{"compound": "WS₂", "space_group": "P6̄m2", "method": "HSE06+D3", "magnetic moment per atom [Bohr magnetons per atom]": 0.0}
{"compound": "Bi₂MgO₆", "space_group": "P3̄1m", "method": "r2SCAN", "magnetic moment per atom [Bohr magnetons per atom]": 0.0}
{"compound": "Na₃Ga₃SiSe₈", "space_group": "P4/nbm", "method": "r²SCAN+rVV10", "magnetic moment per atom [Bohr magnetons per atom]": 0.0}
{"compound": "Ti₄MoC₅", "space_group": "R3̄m", "method": "r2SCAN", "magnetic moment per atom [Bohr magnetons per atom]": 0.0}
{"compound": "Cu4Mg8Al3GeSe16", "space_group": "P-42m", "method": "r²SCANh", "magnetic moment per atom [Bohr magnetons per atom]": 0.0}
{"compound": "MgTiON", "space_group": "P4/nmm", "method": "r2SCAN", "magnetic moment per atom [Bohr magnetons per atom]": 0.0}
{"compound": "KNa₂As", "space_group": "Fm3̄m", "method": "HSE06", "magnetic moment per atom [Bohr magnetons per atom]": 0.0}
{"compound": "La₂MgAl₂O₇", "space_group": "P4̄2₁m", "method": "r2SCAN", "magnetic moment per atom [Bohr magnetons per atom]": 0.0}
{"compound": "ScTe", "space_group": "P4/nmm", "method": "r²SCAN+rVV10", "magnetic moment per atom [Bohr magnetons per atom]": 0.0}
{"compound": "Mo4GaB4", "space_group": "P-4m2", "method": "r2SCAN", "magnetic moment per atom [Bohr magnetons per atom]": 0.0}
{"compound": "Lu₆WO₁₂", "space_group": "R3̄", "method": "r2SCAN", "magnetic moment per atom [Bohr magnetons per atom]": 0.0}
{"compound": "titanite-type CaSi2O5", "space_group": "C2/c", "method": "r2SCAN", "magnetic moment per atom [Bohr magnetons per atom]": 0.0}
{"compound": "Sb(SeO3)F3", "space_group": "P-3", "method": "vdW-DF-cx", "magnetic moment per atom [Bohr magnetons per atom]": 0.0}
{"compound": "Nd₂CoO₄", "space_group": "I4/mmm", "method": "HSE06", "remark": "4f moments left out", "magnetic moment per atom [Bohr magnetons per atom]": 0.0}
{"compound": "La₂GaAlN₄", "space_group": "I4̄", "method": "r2SCAN", "magnetic moment per atom [Bohr magnetons per atom]": 0.0}
{"compound": "KCo₃O₆", "space_group": "Pmm2", "method": "r2SCAN", "magnetic moment per atom [Bohr magnetons per atom]": 0.0}